Calculated properties

When LiCdBN₂ (I4̄m2) is calculated with DFT (r2SCAN), the formation enthalpy is -0.5 eV per atom.

When TiFe₃In₂ (P4/mmm) is calculated with DFT (r2SCAN) (remark: doubtful), the average volume per atom is 16 Å³/atom.